| crystal | symmetry | case | theory | remark | result |
|---|---|---|---|---|---|
| BeHg₃S₄ | I4̄2m | under biaxial strain of +1% in the (001) plane, other dimensions fixed | GW (G₀W₀@r²SCAN) | - | calculated Eg (direct) 1.265 eV |
| ordered Ga₀.₆In₀.₄P₀.₈Sb₀.₂ | Imm2 | same cell size and shape as Ga₃In₂As₄Sb | DFT-PBEsol | - | lowest optical phonon frequency at Γ (imaginary shown as negative) 42.27 cm^-1 |
| ordered In₀.₅Ga₀.₅As₀.₂₅Sb₀.₇₅ | Pmm2 | - | SG4 | - | bulk modulus B0 50 GPa |
| Ru2CuAl3 | P4/mmm | - | PET-OMat-S (machine-learned potential) | - | formation energy per atom -0.57 eV/atom |
| Ag₂CdGeS₂Se₂ | Fmm2 | - | DFT-PBEsol | - | G_Hill 16.11 GPa; E_Hill 44.41 GPa; polycrystalline Poisson's ratio ν (Hill average) 0.378; longitudinal sound speed in the polycrystalline material 3.900 km/s; aggregate shear-wave velocity VS 1.726 km/s; elastic Debye temperature θD 201.3 K |
| YScCuAg | F4̄3m | - | PET-OMat-S (machine-learned potential) | - | average volume per atom 20.8 Å³/atom |
| Ag₂In | Immm | - | PET-OMat-S (machine-learned potential) | - | average volume per atom 19.7 Å³/atom |
| MoPt4 | I4/m | +0.5% biaxial strain in the (001) plane | DFT-r2SCAN | without LO-TO splitting | highest optical phonon frequency at Γ 169 cm^-1 |